rev-vdW-DF2 predicts that PH3 adsorbed on the clean Rh(111) surface (molecular adsorption, coverage 1.01 nm⁻²) (remark: at best metastable, as a reacted form is lower in r2SCAN+rVV10) has a shortest P-Rh bond length between adsorbate and surface of 2.22 Å. rev-vdW-DF2 predicts that PF2 on Si-terminated RhSi(011) (MnP prototype, axes b < a < c) has a minimum adsorbate–surface P–Rh distance of 2.23 Å and a F–P bond length in the adsorbate of 1.60 Å.